Computed values

## In-Zn-O in the amorphous phase (In:Zn at. ratio 2:1), O atom (bonded to 4 In at 2.11 to 2.28 Å) (the lower in coupling of 2 such), defect-free, quenched sample 4
HSE06 on r²SCAN geometries results
remark: such values missed their lab check; a learned potential made the glass
quadrupole coupling C_Q of ¹⁷O: 1.91 MHz

## non-crystalline In–Ga–Zn oxide with [In]:[Ga]:[Zn] = 2:1:3, O atom (bonded to 1 In, 1 Ga and 1 Zn; 2.69 Å from the defect) at interstitial H (charge +1; as a hydroxyl; nearest metals Zn at 2.3 Å, Zn at 2.5 Å, Zn at 2.5 Å, Zn at 2.6 Å and Ga at 2.8 Å)
HSE06 on r²SCAN geometries results
remark: such values missed their lab check; a learned potential made the glass
quadrupole coupling C_Q of ¹⁷O: 4.13 MHz

## Ga-Zn-O in the amorphous phase (Ga:Zn at. ratio 2:1), O atom (bonded to 2 Ga and 1 Zn at 1.84 to 1.94 Å) (the highest in coupling of 3 such), defect-free, quenched sample 5
HSE06 on r²SCAN geometries results
remark: such values missed their lab check; a learned potential made the glass
quadrupole coupling C_Q of ¹⁷O: 5.95 MHz

## amorphous In-Ga oxide (In:Ga = 1:2), O atom (bonded to 1 In and 2 Ga; to 2 In and 2 Ga without the defect; 3.15 Å from the defect) at interstitial H (charge +1; as a hydroxyl; nearest metals Ga at 2.3 Å, Ga at 2.4 Å, In at 2.8 Å, Ga at 3.0 Å and Ga at 3.0 Å)
LAK on r²SCAN geometries results
remark: such values missed their lab check; a learned potential made the glass
quadrupole coupling C_Q of ¹⁷O: 4.37 MHz

## Ga-Zn-O in the amorphous phase (Ga:Zn at. ratio 1:2), O atom (bonded to 1 Ga and 2 Zn at 1.82 to 2.10 Å), defect-free, quenched sample 3
HSE06 on r²SCAN geometries results
remark: such values missed their lab check; a learned potential made the glass
quadrupole coupling C_Q of ¹⁷O: -5.01 MHz

## non-crystalline In–Ga–Zn oxide with [In]:[Ga]:[Zn] = 1:4:1, O atom (bonded to 3 Ga and 1 Zn at 1.89 to 2.19 Å), defect-free, quenched sample 3
HSE06 on r²SCAN geometries results
remark: such values missed their lab check; a learned potential made the glass
quadrupole coupling C_Q of ¹⁷O: 2.74 MHz

## non-crystalline In–Ga–Zn oxide with [In]:[Ga]:[Zn] = 1:3:2, O atom (bonded to 3 Ga at 1.83 to 2.02 Å), defect-free, quenched sample 6
DFT-r2SCAN results
remark: such values missed their lab check; a learned potential made the glass
quadrupole coupling C_Q of ¹⁷O: 3.29 MHz
field-gradient asymmetry η: 0.36

## In-Zn-O in the amorphous phase (In:Zn at. ratio 1:1), O atom (bonded to 2 In and 2 Zn; 3.86 Å from the defect) at interstitial H (charge +1; as a hydroxyl; nearest metals In at 2.6 Å, In at 2.7 Å, In at 2.7 Å, In at 2.8 Å and In at 2.9 Å)
LAK on r²SCAN geometries results
remark: such values missed their lab check; a learned potential made the glass
quadrupole coupling C_Q of ¹⁷O: -1.40 MHz

## In-Zn-O in the amorphous phase (In:Zn at. ratio 5:1), O atom (bonded to 4 In; 2.62 Å from the defect) at an O vacancy holding two H (charge 0; as two H on metals; the missing O was bonded to 2 In and 1 Zn; nearest metals Zn at 1.9 Å, In at 2.2 Å, In at 2.4 Å, Zn at 3.2 Å and In at 3.4 Å)
HSE06 on r²SCAN geometries results
remark: such values missed their lab check; a learned potential made the glass; the structure isn't a minimum in HSE06
quadrupole coupling C_Q of ¹⁷O: 3.36 MHz

## non-crystalline In–Ga–Zn oxide with [In]:[Ga]:[Zn] = 1:3:6, O atom (bonded to 1 In, 1 Ga and 1 Zn; 3.78 Å from the defect) at an O vacancy holding two H (charge 0; as two H on metals; the missing O was bonded to 3 In and 1 Zn; nearest metals Zn at 2.3 Å, In at 2.3 Å, In at 2.4 Å, In at 2.5 Å and In at 3.0 Å)
HSE06 on r²SCAN geometries results
remark: such values missed their lab check; a learned potential made the glass
quadrupole coupling C_Q of ¹⁷O: 4.99 MHz

## non-crystalline In–Ga–Zn oxide with [In]:[Ga]:[Zn] = 2:1:2, O atom (bonded to 3 In and 1 Zn; 3.13 Å from the defect) at interstitial H (charge -1; as a hydroxyl; nearest metals Zn at 2.6 Å, In at 2.6 Å, In at 2.9 Å, In at 2.9 Å and In at 3.0 Å)
LAK on r²SCAN geometries results
remark: such values missed their lab check; a learned potential made the glass; it may ionize in a larger cell; metals trap two of the electrons, and in HSE06 such forms are almost never as stable as charge +1
quadrupole coupling C_Q of ¹⁷O: 2.47 MHz

## non-crystalline In–Ga–Zn oxide with [In]:[Ga]:[Zn] = 1:1:2, O atom (bonded to 1 In and 2 Zn; 3.46 Å from the defect) at an O vacancy holding two H (charge +2; as one H on metal and a hydroxyl; the missing O was bonded to 1 In, 1 Ga and 2 Zn; nearest metals Zn at 2.0 Å, Zn at 2.0 Å, In at 2.2 Å, Ga at 2.4 Å and Zn at 3.4 Å)
DFT-r2SCAN results
remark: such values missed their lab check; a learned potential made the glass
quadrupole coupling C_Q of ¹⁷O: 4.89 MHz
field-gradient asymmetry η: 0.39

## In-Ga-O in the amorphous phase (In:Ga at. ratio 2:1), O atom (bonded to 2 In and 1 Ga; 3.02 Å from the defect) at an O vacancy holding one H (charge -1; as H on metal; the missing O was bonded to 2 In and 1 Ga; nearest metals In at 1.9 Å, In at 2.0 Å, Ga at 2.8 Å, In at 3.4 Å and In at 3.4 Å)
LAK on r²SCAN geometries results
remark: such values missed their lab check; a learned potential made the glass; it may ionize in a larger cell; metals trap two of the electrons, and in HSE06 such forms are almost never as stable as charge +1; includes a lasting rearrangement of the glass
quadrupole coupling C_Q of ¹⁷O: 3.12 MHz

## non-crystalline In–Ga–Zn oxide with [In]:[Ga]:[Zn] = 3:2:1, O atom (bonded to 1 In and 2 Ga; to 2 In and 2 Ga without the defect; 2.29 Å from the defect) at an O vacancy holding two H (charge 0; as two H on metals; the missing O was bonded to 2 In and 2 Ga; nearest metals Ga at 1.6 Å, Ga at 1.9 Å, In at 2.9 Å, In at 3.4 Å and In at 3.5 Å)
DFT-r2SCAN results
remark: such values missed their lab check; a learned potential made the glass; includes a lasting rearrangement of the glass
quadrupole coupling C_Q of ¹⁷O: 5.32 MHz
field-gradient asymmetry η: 0.36

## non-crystalline In–Ga–Zn oxide with [In]:[Ga]:[Zn] = 2:3:1, O atom (bonded to 2 In and 1 Zn; 3.68 Å from the defect) at interstitial H (charge -1; as a hydroxyl; nearest metals Ga at 2.3 Å, Zn at 2.5 Å, Zn at 2.8 Å, Ga at 2.9 Å and In at 2.9 Å)
DFT-r2SCAN results
remark: such values missed their lab check; a learned potential made the glass; it may ionize in a larger cell; metals trap two of the electrons, and in HSE06 such forms are almost never as stable as charge +1
quadrupole coupling C_Q of ¹⁷O: 4.98 MHz
field-gradient asymmetry η: 0.47

## In-Zn-O in the amorphous phase (In:Zn at. ratio 1:5), O atom (bonded to 1 In and 3 Zn; 3.18 Å from the defect) at an O vacancy holding one H (charge +1; as H on metal; the missing O was bonded to 2 In and 1 Zn; nearest metals Zn at 2.0 Å, In at 2.1 Å, In at 2.5 Å, Zn at 2.8 Å and Zn at 3.2 Å)
DFT-r2SCAN results
remark: such values missed their lab check; a learned potential made the glass
quadrupole coupling C_Q of ¹⁷O: 2.68 MHz
field-gradient asymmetry η: 0.32